Simulation summary

Task: estimate the HSE06 result for WAl<sub>3</sub> (space group I4/mmm, tetragonal).
Answer: calculated bandgap 0.00 eV

Task: estimate the HSE06 result for Ba<sub>2</sub>Ca<sub>2</sub>ZnCu (space group Amm2, orthorhombic).
Answer: calculated bandgap 0.00 eV

Task: estimate the PBEsol result for LaTa<sub>2</sub>Si<sub>2</sub>C (space group P4/mmm, tetragonal).
Answer: calculated bandgap 0.00 eV

Q: What does PBEsol0 give for C<sub>14</sub>H<sub>12</sub>Br<sub>4</sub> (space group P-1, triclinic)?
A: The calculated bandgap is 4.08 eV.